Simulation summary

Within LAK on r²SCAN geometries, a Zn atom (bonded to 4 O; 2.86 Å from the defect) at an O vacancy (charge +2; the missing O was bonded to 1 In and 2 Zn; nearest metals Zn at 2.2 Å, In at 2.6 Å, Zn at 2.9 Å, Zn at 3.2 Å and In at 3.2 Å) in amorphous oxide with a metal composition of In:Ga:Zn = 3:1:2 (remark: such values missed their lab check; a learned potential made the glass) is found to have a quadrupole coupling C_Q of ⁶⁷Zn of -21.7 MHz.
Within r²SCAN, an O atom (bonded to 1 Ga and 3 Zn; to 1 Ga and 2 Zn without the defect; 3.73 Å from the defect) at an O vacancy holding two H (charge 0; as two H on metals; the missing O was bonded to 1 In, 1 Ga and 2 Zn; nearest metals Ga at 1.9 Å, Zn at 2.1 Å, Zn at 3.1 Å, In at 3.3 Å and In at 3.4 Å) in amorphous InGaZnO4 quenched at 270 K/ps (remark: not checked against measurements; a learned potential made the glass; includes a lasting rearrangement of the glass; with the core hole its sign may differ) is found to have an initial-state O 1s binding-energy shift (relative to its element's mean in the defect-free film) of 0.07 eV and an initial-state O 1s binding-energy shift (relative to the same atom without the defect) of 0.32 eV.
a pair of neutral Mg and Ni atoms in vacuum (b = 0 trajectory on the lowest electronic state found, as a function of relative translational energy) was studied in scalar-relativistic ωB97M-V (remark: not checked against measurements), where its distance of closest approach (at 1 eV) equals 1.860 Å, its distance of closest approach (at 3 eV) equals 1.650 Å, its distance of closest approach (at 10 eV) equals 1.364 Å, its distance of closest approach (at 30 eV) equals 1.115 Å, its distance of closest approach (at 100 eV) equals 0.870 Å and its distance of closest approach (at 300 eV) equals 0.648 Å.
CHOH adsorbed on Si-terminated MnP-type RhSi(011) (axes b < a < c) was studied in RPBE//rev-vdW-DF2 (remark: the same calculation in rev-vdW-DF2 missed its lab check), where its formation energy (against CH4(g), H2O(g) and H2(g)) equals 2.15 eV.